Compound & Space group & Functional & Result \\
\hline
MnPd9Te2 & P4/mmm & DFT (r2SCAN) & Mn 3d PDOS per atom integrated over occupied states 5.4; occupied Mn 3d band centre relative to E$_F$ -3.12 eV; Pd 4d PDOS per atom integrated over occupied states 9.4; occupied Pd 4d band centre relative to E$_F$ -2.72 eV; Te 5s PDOS per atom integrated over occupied states 1.8; occupied Te 5s band centre relative to E$_F$ -12.43 eV \\
Zn$_3$Sb$_2$ (trizinc diantimonide) & P-42$_1$m & hybrid DFT (HSE06) & calculated band-gap energy (incl. SOC) 0.00 eV \\